{"compound": "RuSi", "space_group": "Pm-3m", "system": "sheared along [001] on (110), cell otherwise free to relax", "method": "r²SCAN", "remark": "past the first instability in r2SCAN", "minimum acoustic wave modulus ρv_min² (14% shear strain) [GPa]": 62.8, "minimum acoustic wave modulus ρv_min² (24.5% shear strain) [GPa]": 21.2}
{"compound": "amorphous In-Ga mixed oxide with a molar In-to-Ga ratio of 1:5", "system": "nearest metal to an H on metal at interstitial H (charge -1)", "method": "r2SCAN ΔSCF", "remark": "not checked against measurements; a learned potential made the glass; without the cell's charged background, about 0.2 eV higher per unit of positive charge; some sites include a lasting rearrangement of the glass; most sites probably have a lower form", "Ga 2p binding energy minus its mean value in the defect-free film (averaged over 29 Ga sites) [eV]": -0.30, "minimum Ga 2p core-level shift (CLS) across 29 Ga sites, referenced to the mean Ga binding energy in the defect-free film [eV]": -0.64, "Ga 2p core-level binding energy shift relative to the Ga average in the defect-free film (maximum over 29 sites where the atom is Ga) [eV]": 0.24, "average Ga 2p binding energy of the 14 sites bonded to 3 O and 1 H minus the average for Ga in the defect-free film [eV]": -0.25, "average Ga 2p binding energy of the 11 sites bonded to 4 O and 1 H minus the average for Ga in the defect-free film [eV]": -0.35, "average Ga 2p binding energy of the 4 sites bonded to 5 O and 1 H minus the average for Ga in the defect-free film [eV]": -0.35}
{"compound": "amorphous In-Zn mixed oxide with a molar In-to-Zn ratio of 2:1", "system": "O atom (bonded to 3 In; 3.64 Å from the defect) at interstitial H (charge +1; as a hydroxyl; nearest metals Zn at 2.4 Å, In at 2.6 Å, In at 2.8 Å, In at 2.9 Å and In at 3.0 Å)", "method": "HSE06 on r2SCAN geometries", "remark": "such values missed their lab check; a learned potential made the glass; the structure isn't a minimum in HSE06", "C_Q(¹⁷O) [MHz]": 6.00}
{"compound": "pristine p(2×2)-reconstructed Si(100) with buckled dimers", "system": "C atom (in C4H10N; bonded to 2 H, N and C; one of 2 alike) of reacted SiH2(NEt2)2 (split into C4H12NSi (on Si) and C4H10N (on Si)), adsorbate coverage of 0.42 per nm²", "method": "PBEsol ΔSCF on r2SCAN+rVV10 geometries", "remark": "not checked against measurements; other products may be lower", "C 1s binding energy shift relative to the C bonded to 2 H, N and C in SiH2(NEt2)2 vapor [eV]": -0.73}